First-principles data

## Mg1 Sb6 Sc5 (#12)
r²SCAN+rVV10 results
bare Drude plasma energy: 2.77 eV
lowest plasmon excitation energy: 15.44 eV
α_s (opaque sample): 55 %
visible light transmittance of a 10 nm film: 30 %
spectral extent of optical hyperbolicity: 0.00 eV
interband ε_2 averaged over 800–2500 nm: 16

## PrPt2 (Fd-3m)
r2SCAN results
bare Drude plasma energy: 3.34 eV
lowest plasmon excitation energy: 12.68 eV
localised surface plasmon Q factor (−ε_1/ε_2) for 633 nm light: 0.02
α_s (opaque sample): 39 %
visible light transmittance of a 10 nm film: 16 %
interband ε_2 averaged over 800–2500 nm: 46

## Al3 Ca1 Ni2 (#191)
r2SCAN results
bare Drude plasma energy: 4.05 eV
minimum Drude plasma frequency over polarization directions: 3.28 eV
lowest plasmon excitation energy: 14.83 eV
localised surface plasmon Q factor (−ε_1/ε_2) for 633 nm light: 0.65
α_s (opaque sample): 35 %
visible light transmittance of a 10 nm film: 39 %

## LaIr2GaP (P4/nmm)
r2SCAN results
bare Drude plasma energy: 4.20 eV
minimum Drude plasma frequency over polarization directions: 3.60 eV
lowest plasmon excitation energy: 16.41 eV
α_s (opaque sample): 48 %
visible light transmittance of a 10 nm film: 30 %
spectral extent of optical hyperbolicity: 0.00 eV

## V3AuC2 (P63/mmc)
r2SCAN results
bare Drude plasma energy: 3.70 eV
minimum Drude plasma frequency over polarization directions: 3.55 eV
lowest plasmon excitation energy: 12.22 eV
localised surface plasmon Q factor (−ε_1/ε_2) for 633 nm light: 0.28
α_s (opaque sample): 39 %
visible light transmittance of a 10 nm film: 25 %

## Te1 V3 (#223)
r2SCAN results
bare Drude plasma energy: 3.78 eV
lowest plasmon excitation energy: 20.97 eV
localised surface plasmon Q factor (−ε_1/ε_2) for 633 nm light: 0.06
α_s (opaque sample): 37 %
visible light transmittance of a 10 nm film: 12 %
interband ε_2 averaged over 800–2500 nm: 37

## Ge6 Lu1 Mn6 (#191)
r2SCAN results
bare Drude plasma energy: 2.09 eV
minimum Drude plasma frequency over polarization directions: 1.37 eV
lowest plasmon excitation energy: 19.24 eV
α_s (opaque sample): 47 %
visible light transmittance of a 10 nm film: 24 %
spectral extent of optical hyperbolicity: 0.00 eV

## SnSbSe4 (P2/m)
r²SCAN+rVV10 results
bare Drude plasma energy: 2.58 eV
minimum Drude plasma frequency over polarization directions: 1.55 eV
lowest plasmon excitation energy: 0.82 eV
onset of interband transitions: 0.91 eV
width of the transparent region above the plasmon frequency: 0.09 eV
α_s (opaque sample): 67 %

## La3 Sb1 Sn1 (#65)
r²SCAN+rVV10 results
bare Drude plasma energy: 1.36 eV
minimum Drude plasma frequency over polarization directions: 1.06 eV
lowest plasmon excitation energy: 12.45 eV
α_s (opaque sample): 53 %
visible light transmittance of a 10 nm film: 31 %
spectral extent of optical hyperbolicity: 0.00 eV

## Ag1 Ge1 Se1 Te1 (#99)
r²SCAN+rVV10 results
bare Drude plasma energy: 4.98 eV
minimum Drude plasma frequency over polarization directions: 0.74 eV
lowest plasmon excitation energy: 1.76 eV
width of the transparent region above the plasmon frequency: 0.00 eV
α_s (opaque sample): 50 %
visible light transmittance of a 10 nm film: 35 %

## Au1 C1 Sc3 (#174)
r2SCAN results
bare Drude plasma energy: 2.39 eV
minimum Drude plasma frequency over polarization directions: 2.32 eV
lowest plasmon excitation energy: 13.25 eV
α_s (opaque sample): 51 %
visible light transmittance of a 10 nm film: 34 %
spectral extent of optical hyperbolicity: 0.00 eV

## LaPtBN (P4/nmm)
r2SCAN results
bare Drude plasma energy: 4.51 eV
minimum Drude plasma frequency over polarization directions: 4.38 eV
lowest plasmon excitation energy: 14.00 eV
α_s (opaque sample): 54 %
visible light transmittance of a 10 nm film: 59 %
spectral extent of optical hyperbolicity: 0.00 eV

## Hf2TiAlN (P4/mmm)
r2SCAN results
bare Drude plasma energy: 2.37 eV
minimum Drude plasma frequency over polarization directions: 2.23 eV
lowest plasmon excitation energy: 14.42 eV
α_s (opaque sample): 47 %
visible light transmittance of a 10 nm film: 22 %
spectral extent of optical hyperbolicity: 0.00 eV

## Ag1 La2 Rh1 Zn4 (#38)
r2SCAN results
bare Drude plasma energy: 3.58 eV
minimum Drude plasma frequency over polarization directions: 3.02 eV
lowest plasmon excitation energy: 12.24 eV
localised surface plasmon Q factor (−ε_1/ε_2) for 633 nm light: 0.09
α_s (opaque sample): 39 %
visible light transmittance of a 10 nm film: 23 %

## Ba1 Nb1 O6 Te1 (#163)
r2SCAN results
bare Drude plasma energy: 1.86 eV
minimum Drude plasma frequency over polarization directions: 0.25 eV
lowest plasmon excitation energy: 0.93 eV
onset of interband transitions: 1.56 eV
width of the transparent region above the plasmon frequency: 0.63 eV
α_s (opaque sample): 81 %

## Mg3Rh4As (I4/mmm)
r2SCAN results
bare Drude plasma energy: 4.17 eV
minimum Drude plasma frequency over polarization directions: 3.92 eV
lowest plasmon excitation energy: 18.35 eV
α_s (opaque sample): 44 %
visible light transmittance of a 10 nm film: 22 %
spectral extent of optical hyperbolicity: 0.00 eV